Simulation summary

According to DFT (LDA), the (11-20) surface of In4NP2As (R3m) (4.1 Å film) has a CBM depth below vacuum of 3.8 eV. At the WC level, a (0001) slab of hexagonal diamond Si (P6<sub>3</sub>/mmc, No. 194) (H-terminated 9.5 Å slab) shows a CBM depth below vacuum of 3.8 eV. At the DFT-PBEsol level, a (10-10) slab of hexagonal ZnTe (P6<sub>3</sub>mc, No. 186) (3.7-Å-thick slab) shows a CBM depth below vacuum of 3.2 eV. Experiment gives ZnTe (zincblende, F-43m) an electron affinity of 3.53 eV. According to DFT-PBE, a (110) slab of ordered Ge<sub>0.5</sub>Si<sub>0.5</sub>O<sub>2</sub> (C222<sub>1</sub>, No. 20) (5.1-Å-thick slab) has a CBM depth below vacuum of 4.2 eV. At the DFT-PBE level, a (101) slab of tetragonal InTe (8.3-Å-thick slab) shows a CBM depth below vacuum of 3.9 eV. According to PBE+D4, a (11-20) slab of Sr<sub>2</sub>AgAuBi<sub>2</sub> (P-6m2, No. 187) (4.9-Å-thick slab) has a CBM depth below vacuum of 3.2 eV. At the HSE06@PBE level, a (11-20) slab of SrCdF<sub>4</sub> (R-3m, No. 166) (7.9-Å-thick slab) shows a CBM depth below vacuum of 2.2 eV. According to PBE+D3(BJ), the (11-20) surface of InAlPAs (R3m) (6.2 Å film) has a CBM depth below vacuum of 4.7 eV.